First-principles data

When a surface Hf atom (bonded to 6 O, and to O of the adsorbate; 1.8 Å below the adsorbate-free surface's top heavy atom; one of 2 alike) beside reacted acetic acid (split into C2H3O2 (on Hf) and H (on O)) on hydroxylated m-HfO$_{2}$($\bar{1}$11) slab with 2.3 singly coordinated and 2.3 bridge-bonded OH groups per nm² of surface (areal coverage of 0.76 per square nanometer) is calculated with r2SCAN ΔSCF on r2SCAN+rVV10 geometries (remark: its lab check passed, but had no case like this; its calibration, in a metal, may not carry over; other products may be lower; less sure for a transition metal in a compound), the E$_{B}$(Hf 4f7/2) (adsorbate-free surface E$_{vac}$ = 0, calibrated to one experimental line) is 21.45 eV.